First-principles data

Within HSE06 hybrid DFT, N on C's site next to interstitial H in C (Fd-3m) (charge +1, spin 1/2, about C3v symmetry, nucleus: C with 1 H at 1.20 Å and 3 C at 1.48 Å, with the most spin) is found to have an A_iso(¹³C) of 79.8 MHz, a ¹³C anisotropic hyperfine parameter b (A∥ = a + 2b) of 65.0 MHz, an integrated spin magnetization in the atom's Voronoi volume of 0.413 electrons, a s-orbital spin population in the atom's PAW sphere of 0.023 electrons and a l = 1 component of the spin population in the atom's PAW sphere of 0.350 electrons.